(101) surface of α-cristobalite SiO₂ with 4.9 Q³ silanols/nm², band of the symmetric C-H stretch of CH3 bonded to Si (3 modes per cell) at the reacting site before the step O-SiMe3* + Sn(NMe2)4 → O-Sn(NMe2)3* + SiMe3(NMe2) (earlier: SiMe3(NMe2) binds at O-H and loses NMe2 as HNMe2), cell area 1.6 nm²; r2SCAN+rVV10; d_avg of the bonds involved in the stretching mode 1.095 angstrom; longitudinal Cartesian force constant between the bonded atoms 30.0 eV/Å²